Simulation summary

When V_O near the a-Al2O3/a-SiO2 interface (0.5 Å from interface 1 on the amorphous SiO2 side) is calculated with HISS (remark: one site in one model; a metastable level in HSE06; a lower state of another sort isn't counted; the same calculation in HSE06 missed its lab check), the transition level above valence band of amorphous Al2O3 (+2/+1) is 3.39 eV.